compound	method	remark	result
H-transfer step from adsorbed CH₂C(O)CHC(CH₂)O to the Ru(0001) surface, CH₂C(O)CHC(CH₂)O* → CH₂C(O)CHC(CH)O* + H*	r2SCAN+rVV10//rev-vdW-DF2	the same calculation in rev-vdW-DF2 missed its lab check	activation energy from the adsorbed reactant 0.98 eV
breakdown of Al(CH₃)F₂ already adsorbed on molybdenum (321) into AlF₂* and CH₃*	optB88-vdW//rev-vdW-DF2	the same calculation in rev-vdW-DF2 missed its lab check	activation energy from the adsorbed reactant 0.14 eV; TS energy vs. gas-phase reactant -2.27 eV